| Compound | Symmetry | System | Functional | Work function [eV] |
|---|---|---|---|---|
| Hf2Zr2C3(100) slab | #12 | terminated by a half layer of C over HfZr | DFT-r2SCAN | 4.72 |
| HfCrC | P-62m | (0001) surface, ending in Cr3C2 over Hf3C | DFT-r2SCAN | 3.36 |